Calculated properties

compound & space group & functional & result & measured \\
\hline
AlTi$_{4}$N$_{3}$ MAX phase & - & AM05 & formation energy from the elements -1.6 eV/atom & - \\
YB6 & Pm-3m & BLYP & rigidity modulus μ of the isotropic aggregate 78.1 GPa; isotropic Young's modulus 202 GPa; isotropic Poisson ratio ν 0.296; second-order elastic constant C$_{11}$ 437 GPa; second-order elastic constant C$_{12}$ 29.5 GPa; second-order elastic constant C$_{13}$ 29.5 GPa & Young's modulus 383 GPa \\